DFT results

Calculations on tellurium diiodide (space group P4_2/mnm) with DFT (LDA) yield a CBM effective mass of 0.35 m_e.
Calculations on ZrMoSiGe (space group Pmmm) with DFT-PBE yield a V/N of 16.9 Å^3/atom.
With PBE0@PBE, we obtain for a 2D sheet of GeSb2SeTe3 (+2% uniaxial strain along the shortest lattice vector) a calculated band gap Eg of 1.50 eV.
Calculations on InGa5P6 (space group P3m1) (+5.4% shear strain between [1-100] and [11-20]) with DFT-r2SCAN yield a hole conductivity effective mass (directional harmonic mean) of 0.342 m_e, a strain energy of 10.12 meV per atom and a stress in shear of 2.826 GPa.
With PET-OMat-S (machine-learned potential), we obtain for AlCeCu3Ga (space group P2/m) a Hill shear modulus of 55.47 GPa and a Hill Young's modulus EH of 139.3 GPa.
With DFT-PBE, we obtain for K4HgCS (space group R3m) (+2% biaxial strain in the (0001) plane) (remark: doubtful: the gap is so narrow that the bands may be crossed or inverted) a calculated smallest direct gap of 0.260 eV.
With DFT-PBEsol, we obtain for CdMgO6Sn2 (space group R3) (ε_[1-100] = -1%, uniaxial) a unit-cell edge length a of 5.363 Å, a cell parameter along the c axis of 14.47 Å, a crystal density of 6.455 g/cm³, an average nearest-neighbor distance ⟨dNN⟩ of 2.067 Å, a minimum distance from Sn to its nearest neighbors of 2.042 Å and a longest Sn–neighbour distance in the first coordination sphere of 2.133 Å.
Calculations on As2MgZr (space group R-3m) with DFT-PBEsol yield a crystal density of 5.430 g/cm³, an average nearest-neighbor distance ⟨dNN⟩ of 2.722 Å, a unit-cell edge length a of 3.826 Å, a cell parameter along the c axis of 19.20 Å and a mean bond length between the As site and its 6 nearest neighbours of 2.728 Å.